Computed values

HSE06-D3(BJ)//r2SCAN+rVV10 gives the etch step (*O)3Si(OCH3) + HF(g) + H2O(g) → (*O)3SiF + CH3OH(g) + H2O(g) (HF replacing OCH3, with H2O as the proton's relay) on α-cristobalite SiO2(101) with 4.9 OCH3 per nm² (1.63 nm² cell) a theoretical HOMO–LUMO gap of the thin slab before the step, including surface states of 6.95 eV, a HOMO level of the slab before the etch step (E_vac = 0) of -7.59 eV, a vacuum-aligned LUMO level of the starting slab of -0.64 eV, a theoretical Eg (thin slab with surface states, after the step, any gaseous product desorbed) of 7.00 eV, a highest occupied orbital energy ε_HOMO of the slab relative to E_vac (post-step, any volatile product removed) of -7.62 eV and a lowest unoccupied energy level of the slab relative to vacuum after the reaction step and removal of any gaseous product of -0.63 eV.